Formula; System; Method; Bader charge of Fe [e]; Hirshfeld moment of Fe [μB]; Net spin moment [μB]; Shortest Fe-S distance [Å]; Shortest Fe-Mo distance [Å]
one Fe atom on unsupported monolayer 1H-MoS₂ with a 21.8° tilt boundary of pentagon-heptagon pairs, S-S bonded; as adsorbed; r2SCAN+rVV10; 0.74; 2.66; 4; 2.20; 2.62